Simulation summary

| Crystal | Space group | System | Functional | Remark | Result |
|---|---|---|---|---|---|
| Ta₂AlC | P6₃/mmc | Cl interstitial migration, in the fastest direction, within the (001) plane, under 1 bar each of HCl and H2, as if the solution stayed dilute and no compound formed | r2SCAN + harmonic transition-state theory | not checked against measurements | base-10 logarithm of the permeability in atoms per meter per second at 100 °C -57.8; base-10 logarithm of the permeability in atoms per meter per second at 400 °C -24.4; base-10 logarithm of the permeability in atoms per meter per second at 800 °C -8.8 |
| TaN (tantalum(III) nitride) | P6̄m2 | Ar interstitial migration, at rest Ar takes a site of N and pushes that atom out, in the fastest direction, along [001], under 1 bar of Ar, as if the solution stayed dilute and no compound formed | r2SCAN+rVV10 + harmonic transition-state theory on rescaled r2SCAN geometries and vibrations | not checked against measurements; the small cell strains the interstitial, raising its energy; a lower, broken-up form of the interstitial isn't counted; the small cell strains the saddle, raising its energy; a lower path may have been missed; reaching this path from the most stable site may cost more | base-10 logarithm of the permeability in atoms per meter per second at 100 °C -251.1; base-10 logarithm of the permeability in atoms per meter per second at 400 °C -132.5; base-10 logarithm of the permeability in atoms per meter per second at 800 °C -77.5 |
| TaB₂ (tantalum diboride) | P6/mmm | O interstitial migration, in the fastest direction, within the (001) plane, under 1 bar of O2, as if the solution stayed dilute and no compound formed | r2SCAN+rVV10 + harmonic transition-state theory on rescaled r2SCAN geometries and vibrations | not checked against measurements; the real crystal is probably full of vacancies, unlike this ideal one; a lower path may have been missed | base-10 logarithm of the permeability in atoms per meter per second at 100 °C -14.4; base-10 logarithm of the permeability in atoms per meter per second at 400 °C -0.3; base-10 logarithm of the permeability in atoms per meter per second at 800 °C 6.3 |
| RhSi (rhodium monosilicide) | Pnma | Br interstitial migration, at rest Br takes a site of Si and pushes that atom out, in the fastest direction, along [010], under 1 bar of Br2, as if the solution stayed dilute and no compound formed | r2SCAN + harmonic transition-state theory | not checked against measurements; the lowest interstitial has a host atom off its site, which may take a high barrier to reach; the small cell strains the interstitial, raising its energy; the small cell strains the saddle, raising its energy; a lower path may have been missed | base-10 logarithm of the permeability in atoms per meter per second at 100 °C -87.4; base-10 logarithm of the permeability in atoms per meter per second at 400 °C -40.7; base-10 logarithm of the permeability in atoms per meter per second at 800 °C -18.9 |
| Ni₂Al₃ | P3̄m1 | P interstitial migration, at rest P takes a site of Al and pushes that atom out, in the fastest direction, within the (001) plane, under 1 bar each of PH3 and H2, as if the solution stayed dilute and no compound formed | r2SCAN+rVV10 + harmonic transition-state theory on rescaled r2SCAN geometries and vibrations | not checked against measurements; one saddle of the network is mostly a move of host atoms, with an assumed prefactor | base-10 logarithm of the permeability in atoms per meter per second at 100 °C 1.8; base-10 logarithm of the permeability in atoms per meter per second at 400 °C 11.4 |
| MoC (molybdenum monocarbide) | P6̄m2 | F interstitial migration, on the way F takes a site of C and pushes that atom out, in the fastest direction, along [001], under 1 bar each of HF and H2, as if the solution stayed dilute and no compound formed | RPBE + harmonic transition-state theory on rescaled r2SCAN geometries and vibrations | not checked against measurements | base-10 logarithm of the permeability in atoms per meter per second at 100 °C -87.0; base-10 logarithm of the permeability in atoms per meter per second at 400 °C -40.2; base-10 logarithm of the permeability in atoms per meter per second at 800 °C -18.5 |
| Ti5Si3 | P63/mcm | Cl migration by the interstitial mechanism, in the fastest direction, along [001], under 1 bar of Cl2, as if the solution stayed dilute and no compound formed | r2SCAN+rVV10 + harmonic transition-state theory on rescaled r2SCAN geometries and vibrations | not checked against measurements; one saddle of the network is mostly a move of host atoms, with an assumed prefactor; beyond the dilute limit, so only a formal value | base-10 logarithm of the permeability in atoms per meter per second at 100 °C 1.9; base-10 logarithm of the permeability in atoms per meter per second at 400 °C 8.5; base-10 logarithm of the permeability in atoms per meter per second at 800 °C 11.6 |
| ScAl | Pm3̄m | B interstitial migration, under 1 bar each of B2H6 and H2, as if the solution stayed dilute and no compound formed | r2SCAN + harmonic transition-state theory | not checked against measurements; the whole cell distorts at a saddle, so it may depend much on the cell's size | base-10 logarithm of the permeability in atoms per meter per second at 100 °C 5.9 |
| Mo₃Al | Pm3̄n | He interstitial migration, under 1 bar of He, as if the solution stayed dilute and no compound formed | r2SCAN+rVV10 + harmonic transition-state theory on rescaled r2SCAN geometries and vibrations | not checked against measurements | base-10 logarithm of the permeability in atoms per meter per second at 100 °C -56.2; base-10 logarithm of the permeability in atoms per meter per second at 400 °C -24.0; base-10 logarithm of the permeability in atoms per meter per second at 800 °C -9.0 |
| Ti₂AlC | P6₃/mmc | P interstitial migration, in the fastest direction, within the (001) plane, under 1 bar each of PH3 and H2, as if the solution stayed dilute and no compound formed | PBEsol + harmonic transition-state theory on rescaled r2SCAN geometries and vibrations | not checked against measurements; beyond the dilute limit, so only a formal value | base-10 logarithm of the permeability in atoms per meter per second at 100 °C 27.2; base-10 logarithm of the permeability in atoms per meter per second at 400 °C 25.4; base-10 logarithm of the permeability in atoms per meter per second at 800 °C 24.8 |
| Mo₃Si (trimolybdenum silicide) | Pm3̄n | Cl interstitial migration, under 1 bar each of HCl and H2, as if the solution stayed dilute and no compound formed | RPBE + harmonic transition-state theory on rescaled r2SCAN geometries and vibrations | not checked against measurements; one hop wasn't confirmed by a DFT saddle, so a barrier may be higher | base-10 logarithm of the permeability in atoms per meter per second at 100 °C -100.1; base-10 logarithm of the permeability in atoms per meter per second at 400 °C -48.1; base-10 logarithm of the permeability in atoms per meter per second at 800 °C -23.9 |
| Ti2N | P42/mnm | P migration by the interstitial mechanism, at rest P takes a site of N and pushes that atom out, in the fastest direction, along [001], under 1 bar each of PH3 and H2, as if the solution stayed dilute and no compound formed | r2SCAN+rVV10 + harmonic transition-state theory on rescaled r2SCAN geometries and vibrations | not checked against measurements; the lowest interstitial has a host atom off its site, which may take a high barrier to reach; in the undisturbed crystal it would dissolve less, bind to vacancies more strongly and perhaps move faster; one saddle of the network is mostly a move of host atoms, with an assumed prefactor; a lower path may have been missed; reaching this path from the most stable site may cost more; beyond the dilute limit, so only a formal value | base-10 logarithm of the permeability in atoms per meter per second at 800 °C 17.1 |